1. ordered W0.5Mo0.5Se2, atomically thin sheet, +2.4% uniaxial strain along a shortest lattice vector: GFN1-xTB (tight binding) energy relative to the unstrained cell 4.839 meV/atom, uniaxial stress, positive in tension 1.962 N/m
2. hcp yttrium (P63/mmc, #194): PBEsol (remark: without LO-TO splitting) top optical phonon 153 cm-1
3. rhombohedral ordered SnS1.75Se0.25 (R3m, #160): MACE-MPA-0+D3(BJ) (machine-learned potential) shear modulus (Hill average) 29.11 GPa, Young's modulus (Hill average) 73.55 GPa, elastic constant C11 92.74 GPa, elastic constant C12 30.74 GPa, elastic constant C13 28.29 GPa, elastic constant C33 106.3 GPa
4. Ge2C3 (R3m), at 4 GPa: GFN1-xTB (tight binding) volume 10.9 Å³/atom
5. orthorhombic ordered In0.5Al0.5P0.5As0.5 (Pmm2, #25), -3% biaxial strain in the (001) plane: PBEsol (remark: doubtful) mean electronic relative permittivity 10.54, long-wavelength refractive index (mean over directions) 3.247
6. Ca6BiSbN2 (Fm-3m): r²SCAN hole mass (harmonic mean over directions) 0.187 m_e
7. monoclinic CaCH2Se3Cl (C2/m, #12): PBEsol volume 20.3 Å³/atom
8. Sc4InN5 (Immm), -0.75% biaxial strain in the (100) plane: PET-OMat-S+D3(BJ) (machine-learned potential) energy relative to the unstrained cell 1.891 meV/atom, mean in-plane stress, positive in tension -3.466 GPa
9. monoclinic ordered Sc0.75Al0.25N (C2/m, #12): MACE-MPA-0 (machine-learned potential) lowest optical phonon at the zone centre (negative if imaginary) 183.2 cm⁻¹
10. TiHfCN (P4/mmm), -1% biaxial strain in the (001) plane: r²SCAN volume 10.9 Å³/atom
11. tetragonal silver gallium sulfide: MACE-MPA-0 (machine-learned potential) energy of formation -0.53 eV/atom; vs measured: formation enthalpy -302.8 kJ/mol (298 K, EMF)
12. WSe3 (P-421m), -1.6% biaxial strain in the (001) plane: GFN1-xTB (tight binding) (remark: doubtful: it relaxed to a cell whose proportions differ from the given one's by over 8%) volume 32.5 Å³/atom
13. monoclinic zirconium tetraiodide (P2/c, #13): PBE+D3(BJ) density 4.999 g/cm³, mean distance to the nearest neighbour 2.779 Å, lattice constant a 7.165 Å, lattice constant b 8.348 Å, lattice constant c 7.012 Å, β of the conventional cell 108.5 °; vs measured: density 4.793 g/cm³ (monoclinic)
14. ScLuAl2S6 (P21/c): r²SCAN mean distance from the S site to its first shell of neighbours 2.411 Å
15. orthorhombic ordered AlP0.25As0.5Sb0.25 (Aem2, #39): PBEsol volume 23.7 Å³/atom
16. ScBAlN3 (P3m1): PBEsol volume 8.3 Å³/atom
17. α-gallium nitride, +1.8% shear strain between [0001] and [11-20]: Tersoff (force field) energy relative to the unstrained cell 0.946 meV/atom, shear stress 1.504 GPa
18. orthorhombic KCrAsO4 (Pna21, #33): PBE+U energy of formation -1.97 eV/atom
19. hcp nickel: PBE bulk modulus 196 GPa; vs measured: Ni (Fm-3m): bulk modulus 177 GPa (298 K)
20. cubic lithium sulfide (Fm-3m, #225), on the lattice of Li2Se: HSE06@PBE computed band gap 4.36 eV
21. orthorhombic ordered Sn0.5Si0.5O2 (Cmmm, #65), -1% uniaxial strain along [100]: HSE06@PBE computed smallest direct gap 3.755 eV
22. GeSiAs2O (Cc), -3.6% biaxial strain in the (100) plane: PBEsol hole mass (harmonic mean over directions) 0.402 m_e, energy relative to the unstrained cell 9.241 meV/atom, mean in-plane stress, positive in tension -2.106 GPa
23. orthorhombic rubidium sodium cobalt oxide (RbNa2CoO3) (Pmmn, #59): PBE+U lattice constant a 6.107 Å, lattice constant b 6.451 Å, lattice constant c 6.154 Å
24. cubic intermetallic MnCoAgSn (F-43m, #216), +1.6% uniaxial strain along [111]: LDA volume 14.5 Å³/atom